Computed values

[r2SCAN+rVV10] adsorbate-free Ge(100)-p(2×2) with tilted Ge–Ge dimers, etch step ClF3(g) → ClF2 (on 1 Ge) + F (on 1 Ge) (ClF3 breaking its Cl-F bond), periodic slab with a lateral area of 1.28 nm²: outward dipole moment of the cell with the products adsorbed, relative to the unreacted surface = -0.52 e Å
[r2SCAN+rVV10] Si0.5Ge0.5(100)-2×1 with one H saturating the dangling bond of each dimer atom, etch step (*GeH)(*Si)2SiF + HF(g) + H2O(g) → (*GeH)(*Si)SiF2 + *SiH + H2O(g) (HF breaking the Si-Si back bond, with H2O as the proton's relay), Si site with initial bond lengths Si–F 1.62 Å, Si–Si 2.35 and 2.36 Å, Si–Ge 2.46 Å, cleavage of the 2.36 Å bond, 1.22 nm² surface cell (remark: one random arrangement of the alloy): dipole change Δμ per cell along the outward surface normal (TS minus starting surface) = 0.21 e Å, Hirshfeld (stockholder) charge of the reacting fluorine atom in the activated complex = -0.16 e, Hirshfeld (stockholder) charge of the reacting oxygen atom in the activated complex = -0.08 e, outward surface dipole change per cell from before to after the step, with any gas-phase product removed = -0.09 e Å
[r2SCAN+rVV10] a-Si3N4 with 4.3 NH2/nm² and 4.3 NH/nm², etch step (*N)2SiF2 + HF(g) → (*N)SiF3 + *NH (HF breaking the Si-N back bond, with a neighbouring group of the surface as the proton's relay; once the site has reacted with 1 HF; the site also has a dative bond to *NH), at the Si that starts bonded to F at 1.64, F at 1.68, N at 1.86, N at 1.96 and N at 1.97 Å, whose 1.86 Å bond breaks, 1.16 nm² cell (remark: its edge-sharing tetrahedra may be unusually reactive; one patch of a glass that a learned potential made; one site of one small amorphous model; other bonds change too; the surface is metastable, as it has a lower form): outward dipole moment of the cell with the products adsorbed, relative to the unreacted surface = 0.25 e Å
[r2SCAN+rVV10] SiO2(0001) (α-quartz, 9.7 geminal SiOH/nm²), etch step (*O)2SiF2 + HBr(g) → (*O)SiBrF2 + *OH (HBr breaking the Si-O back bond), periodic slab with a lateral area of 1.44 nm²: outward dipole moment of the cell with the products adsorbed, relative to the unreacted surface = -0.09 e Å
[r2SCAN+rVV10] AlN(0001) with a mixed 3:1 OH:H2O termination covering all outermost Al atoms, etch step *Al + *OH + HF(g) + NH3(g) → *Al-F + H2O(g) + NH3(g) (HF turning OH into H2O, with NH3 as the proton's relay), periodic slab with a lateral area of 1.00 nm² (remark: other bonds change too; the polar slab has an unscreened field; the surface is metastable, as it has a lower form): outward surface dipole change per cell from before to after the step, with any gas-phase product removed = -0.03 e Å
[r2SCAN+rVV10] bare Si(100), with buckled dimers (p(2×2)), reaction BCl3 → BCl2* + Cl* (dissociative adsorption), periodic cell with a 1.18 nm² cross section: change in the cell's outward dipole (with the products adsorbed, from the surface before the step) = -0.08 e Å
[r2SCAN+rVV10] a-Si2N2O (1.7 NH2 nm⁻², 3.4 OH nm⁻², 3.4 NH nm⁻²), etch step (*NH)2(*O)Si(OH) + HF(g) → (*NH)2SiF(OH) + *OH (HF breaking the Si-O back bond, with a neighbouring group of the surface as the proton's relay), site: Si, initial bonds: O 1.62 Å, O 1.66 Å, N 1.70 Å, N 1.73 Å, bond broken: 1.66 Å, cell area: 1.18 nm² (remark: its edge-sharing tetrahedra may be unusually reactive; one patch of a glass that a learned potential made; one site of one small amorphous model; the surface is metastable, as it has a lower form): outward dipole moment of the cell with the products adsorbed, relative to the unreacted surface = 0.03 e Å